Crystal, Symmetry, Case, Method, Remark, Result
SnMgAs2(11-20) slab, "R3m, no. 160", film thickness 6.5 Å, GGA-PBE, -, electron affinity (EA) 4.92 eV
antimony(III) selenide, -, "neutral vacancy on the Sb sublattice (V_{Sb}) (6-fold site) in a sheet, cell size N_atoms = 30", GGA-PBE, -, E_vac − EF 5.26 eV
W3Se4S2, -, isolated sheet, GGA-PBEsol, -, heat of formation -0.70 eV atom⁻¹
ZrCrAgSe4, "P2/m, no. 10", "substitutional Co impurity at the Cr site (Co_{Cr}), 1 in every 4 substituted", r²SCAN, -, net spin magnetization integrated over the cell 9 Bohr magnetons; largest on-site spin moment 2.910 Bohr magnetons
Mn2SbAs, P-6m2, -, PET-OMat-S (machine-learned potential), -, atomic volume 18.1 Å³/atom
high-temperature tetragonal niobium oxide phosphate, -, -, GGA-PBE, -, directional harmonic mean hole mass ⟨1/mh*⟩⁻¹ 2.132 m_e
Zr2Hf2P4I3Cl, -, isolated sheet, WC, doubtful, VBM depth below vacuum 5.43 eV
NaCl-type aluminum arsenide, -, -, PBE+D3(BJ), -, density of electronic states g(E) within roughly 0.4 eV on either side of the Fermi level 0.359 states/eV per atom
rutile vanadium dioxide(100) slab, -, film thickness 6.9 Å, GGA-PBEsol, doubtful, density of electronic states g(E) within roughly 0.2 eV on either side of the Fermi level 0.863 states/eV per atom
ordered Sc0.8In0.2N(100) slab, "I4/m, no. 87", film thickness 14.4 Å, PET-OMAD-S (machine-learned potential), -, surface energy 1.67 J m⁻²
Al2GaPAs2(11-20) slab, "P3m1, no. 156", film thickness 4.0 Å, PBE0@PBE, -, computed energy band gap 3.29 eV
In2Ga2SSe3, Cm, -, PBE+D3(BJ), -, heat of formation -0.54 eV atom⁻¹
VWS4, "P-6m2, no. 187", "substitutional Ga impurity at the vanadium site (Ga_{V}), 1 in every 4 substituted", vdW-DF-C09, doubtful: it includes the strain energy of another functional's geometry, ΔE_sub 3.83 eV
ScYSi2O7, "C2, no. 5", "neutral vacancy on the Si sublattice (V_{Si}), 33-atom cell, μi = μi(pure element)", r2SCAN+rVV10, doubtful: it includes the strain energy of another functional's geometry, ΔEf 16.01 eV
CuSr2O4, "I4/mmm, no. 139", "substitutional Ni impurity at the Cu site (Ni_{Cu}), 1 in every 5 substituted", LDA, -, net spin magnetization integrated over the cell 0.700 Bohr magnetons; largest on-site spin moment 0.176 Bohr magnetons
Hf2Ti2N4Br3Cl, Pm, -, PBE+D3(BJ), doubtful, effective mass of electrons 0.48 m_e